Simulation summary

According to r²SCAN, gallium-doped wurtzite Al0.83Sc0.17N (16.7% of cation sites) (stress-free, one quasi-random Al32Sc8Ga8N48 cell) has an a lattice parameter of 3.193 Å and a unit-cell dimension along the c axis of 5.058 Å.